- β-SiC, iron on the carbon site (Fe_C), neutral, Fe relaxed off-center, resembling a vacancy-interstitial pair: HSE06 (partly with r2SCAN force constants) + T-matrix (remark: not checked against measurements; from a small supercell, whose images affect the defect strongly) resonant phonon-scattering frequency 3.8 THz